Computed values

H/Si0.5Ge0.5(100)-(2×1) with 1 H on every dimer atom, reaction Si-H* + GaMe3 → Si-GaMe2* + CH4 (ligand exchange on a hydrogen-ended surface), 1.22 nm² cell; transition-state theory on HSE06-D3(BJ)//r²SCAN+rVV10 (remark: not checked against measurements; one random arrangement of the alloy); log10 of the gas-surface reaction rate in s⁻¹ per free site at a reactant gas pressure of 1 Torr and 100 °C -7.4; log10 of the gas-surface reaction rate in s⁻¹ per free site at a reactant gas pressure of 1 Torr and 200 °C -5.8; log10 of the gas-surface reaction rate in s⁻¹ per free site at a reactant gas pressure of 1 Torr and 300 °C -4.8; log10 of the gas-surface reaction rate in s⁻¹ per free site at a reactant gas pressure of 1 Torr and 400 °C -4.0; lg(k/s⁻¹), adsorbed state → TS, at 100 °C -2.4; lg(k/s⁻¹), adsorbed state → TS, at 200 °C 0.7
fluorine-terminated silicon (110) with one Si-F bond per top-layer atom, etch step (*Si)(*SiF)2SiF + HF(g) → (*Si)(*SiF)SiF2 + *SiHF (HF breaking the Si-Si chain bond), 1.25 nm² cell; transition-state theory on RPBE//r²SCAN+rVV10 (remark: r2SCAN+rVV10 missed its lab check on barriers); log₁₀[r(1 Torr, 25 °C)/s⁻¹] for reaction from the gas phase (r per free site) -30.8; log₁₀[r(1 Torr, 250 °C)/s⁻¹] for reaction from the gas phase (r per free site) -16.3; log₁₀[r(1 Torr, 600 °C)/s⁻¹] for reaction from the gas phase (r per free site) -8.5
α-AlF3(01-12) at its sixfold-coordinated site, ligand transfer F* + TiCl4 → Cl* + TiFCl3, which hands Cl to a top Al atom (originally bonded to 6 F), 1.92 nm² cell; transition-state theory on rev-vdW-DF2//r²SCAN+rVV10 (remark: r2SCAN+rVV10 missed its lab check on barriers; a higher saddle may lie on the way; a lower path may exist; the products lie above the transition state); log10 of the rate of passing over the activation barrier in s⁻¹ per available site, gas reactant at 1 Torr, 250 °C -0.4; log10 of the rate of passing over the activation barrier in s⁻¹ per available site, gas reactant at 1 Torr, 350 °C -0.1; log10 of the rate coefficient in s⁻¹ for crossing the activation barrier from the adsorbed state, 150 °C -1.4; log10 of the rate coefficient in s⁻¹ for crossing the activation barrier from the adsorbed state, 250 °C 1.5; log10 of the rate coefficient in s⁻¹ for crossing the activation barrier from the adsorbed state, 350 °C 3.5
β-Si3N4(0001) terminated with 6.0 NH2/nm² and 6.0 NH/nm², etch step (*N)SiF3 + HCOOH(g) → *NH + SiF3(OCHO)(g) (HCOOH breaking the last Si-N back bond; once the site has reacted with 2 HF), 1.50 nm² cell; transition-state theory on ωB97M-V//r²SCAN+rVV10 with a CCSD(T) cluster correction (remark: r2SCAN+rVV10 missed its lab check on barriers); log10 of the rate of passing over the activation barrier in s⁻¹ per available site, gas reactant at 1 Torr, 25 °C -5.2; log10 of the rate of passing over the activation barrier in s⁻¹ per available site, gas reactant at 1 Torr, 250 °C -3.0; log10 of the rate of passing over the activation barrier in s⁻¹ per available site, gas reactant at 1 Torr, 600 °C -1.7; log10 of the rate coefficient in s⁻¹ for crossing the activation barrier from the adsorbed state, 25 °C -4.9; log10 of the rate coefficient in s⁻¹ for crossing the activation barrier from the adsorbed state, 250 °C 1.9; log10 of the rate coefficient in s⁻¹ for crossing the activation barrier from the adsorbed state, 600 °C 5.6